DFT results

acetic acid adsorbed on 4H-SiC(000-1), with one H on each top C atom, molecular adsorption, coverage 1.02 nm⁻² | r2SCAN+rVV10 | d_min(O_ads···H_surf), nonbonded 2.55 Å | largest change in C-H bond length on adsorption 0.003 Å | largest change in C-O bond length on adsorption 0.002 Å | largest change in O-H bond length on adsorption 0.001 Å